Simulation summary

According to LAK, tetragonal YTiVIr<sub>2</sub> (I-4m2) (using the YTiNbIr<sub>2</sub> cell parameters) has an electronic DOS in a window of about ±0.2 eV centered on the Fermi energy of 0.694 states/eV per atom.

At the LDA level, hexagonal UFeGa (P-62m) shows an electronic DOS in a window of about ±0.2 eV centered on the Fermi energy of 1.709 states/eV per atom and a largest local magnetic moment (spin contribution) of 0.000 μ_B.

At the mBEEF level, trigonal SnGe<sub>2</sub>STe<sub>2</sub> (P-3m1) shows an electronic DOS in a window of about ±0.2 eV centered on the Fermi energy of 0.032 states/eV per atom.

According to r2SCAN+SOC, orthorhombic W<sub>3</sub>BC<sub>3</sub> (Imm2) (using the V<sub>3</sub>BC<sub>3</sub> cell parameters) has an electronic DOS in a window of about ±0.2 eV centered on the Fermi energy of 0.409 states/eV per atom.